Computed values

We ran HSE06 on a near-interface V_N in a pseudomorphic Al0.5Ga0.5N/GaN(0001) heterostructure (GaN (000-1) N-face against Al0.5Ga0.5N, interface 2, 6.1 Å into GaN, site bonded to 4 Ga) (remark: one site in one model; this method missed its lab check) and found that its U_eff (q = +2) is -0.10 eV, its U_eff (q = +1) is 2.68 eV and its U_eff (q = 0) is 0.06 eV.
We ran TASK on a vacant O site near the interface of orthorhombic-phase HfO2(100) on amorphous SiO2 (site 0.4 Å deep in the orthorhombic HfO2 layer from interface 2, bound to 2 Hf atoms) (remark: one site in one model; the same calculation in HSE06 missed its lab check) and found that its U_eff (q = +1) is -0.12 eV, its U_eff (q = 0) is 0.98 eV and its U_eff (q = -1) is -0.27 eV.
We ran HISS on Ge replacing In near the interface of an amorphous HfO2 layer on amorphous In3GaZn2O8 (a-In3GaZn2O8 side, 0.7 Å from interface 2, site with 6 O nearest neighbors) (remark: one site in one model; the same calculation in HSE06 missed its lab check) and found that its U_eff (q = 0) is -1.09 eV.
We ran HISS on a Ga-site vacancy close to the Al2SiO5/GaN(0001) interface (in GaN, 0.8 Å from interface 1 (GaN (0001), Ga face, against Al2SiO5), 3 N + 1 O neighbours) (remark: one site in one model; the defect moves or rebonds away from this site; includes a wider rearrangement of the stack; not converged with the cell's size; a broken-symmetry spin state; the same calculation in HSE06 missed its lab check) and found that its U_eff (q = +1) is -0.29 eV.
When a near-interface V_Si for HfO2/SiO2 on Si0.75Ge0.25(001) with the in-plane lattice constant of Si (d = 7.3 Å from interface 4 on the Si0.75Ge0.25 side, lower Si0.75Ge0.25 (001) face contacting SiO2, 1×Ge + 3×Si coordination) is calculated with HISS (remark: one site in one model; a nearby site is lower; a lower state of another sort isn't counted; includes a wider rearrangement of the stack; not converged with the cell's size; the same calculation in HSE06 missed its lab check), the U_eff (q = -1) is 0.33 eV.
We ran TASK on near-interface O vacancy in HfO2/GaN(0001) (1.9 Å deep in a-HfO2 on N-face GaN (000-1), interface 2, 2 Hf neighbours) (remark: one site in one model; the same calculation in HSE06 missed its lab check) and found that its U_eff (q = 0) is -0.26 eV and its U_eff (q = -1) is 0.47 eV.
When missing O atom near the interface of a SiO2 film on Si(111) (a-SiO2 side, 2.5 Å from interface 2, site with 2 Si nearest neighbors) is calculated with HISS (remark: one site in one model; the carrier is trapped on other atoms nearby; its rebonding leaves an atom further out short of a bond; the defect moves or rebonds away from this site; the same calculation in HSE06 missed its lab check), the U_eff (q = +1) is -2.73 eV.
When interstitial oxygen in amorphous indium gallium zinc oxide (In:Ga:Zn = 3:1:2) (site hosting a peroxo group at defect charge 0, one O having Zn and In neighbors at 1.93 and 2.44 Å respectively, its partner three In at 2.27, 2.31 and 2.32 Å) is calculated with HISS (remark: a learned potential made the glass; not checked against measurements, and a related check on crystals missed; a single hole may be bound too weakly; one site in one model; includes a lasting rearrangement of the glass; a lower form of another sort isn't counted), the effective correlation energy U is -0.81 eV.
When Zn replacing Al near the interface of an amorphous Al2O3 layer on amorphous InGaZn4O7 (a-Al2O3 side, 5.1 Å from interface 2, site with 5 O nearest neighbors) is calculated with TASK (remark: one site in one model; includes a wider rearrangement of the stack; involves a charge at which the stack's own anions bond to each other; not converged with the cell's size; the same calculation in HSE06 missed its lab check), the U_eff (q = 0) is -0.92 eV.
We ran r2SCAN on an O vacancy near the interface of amorphous La2O3 on amorphous SiO2 (3.3 Å into the amorphous SiO2 from interface 1, at a site bonded to 2 Si) (remark: one site in one model; the same calculation in HSE06 missed its lab check) and found that its U_eff (q = +1) is -0.66 eV and its U_eff (q = 0) is 3.87 eV.
We ran r2SCAN on N on O's site near the interface of SiO2 on the polar faces of GaN (2.6 Å into the amorphous SiO2 from interface 2, the N face, (000-1), of GaN against SiO2, at a site bonded to 2 Si) (remark: one site in one model; includes a wider rearrangement of the stack; not converged with the cell's size; the same calculation in HSE06 missed its lab check) and found that its U_eff (q = +1) is 0.46 eV.
We ran TASK on interstitial hydrogen near the interface between GeO2 and Ge(110) (depth of 4.8 Å in amorphous GeO2 from interface 2, 1 O neighbor(s) in charge state +1, 1 O neighbor(s) in charge state -1) (remark: one site in one model; the H stays a proton, with its electrons on the stack's own atoms; its depth differs with its charge; the same calculation in HSE06 missed its lab check) and found that its U_eff (q = 0) is -0.58 eV.